r²SCAN run on amorphous InGaZnO4 (cooled at 3 K/ps), O atom (bonded to 2 In and 1 Ga; 3.90 Å from the defect) at an O vacancy (charge 0; the missing O was bonded to 2 Ga and 1 Zn; nearest metals Zn at 1.4 Å, Ga at 1.6 Å, Ga at 2.6 Å, Ga at 3.2 Å and Zn at 3.5 Å) (remark: such values missed their lab check; a learned potential made the glass) finished: ¹⁷O quadrupole coupling C_Q (eQV_zz/h) = 5.77 MHz, quadrupole asymmetry parameter η = 0.22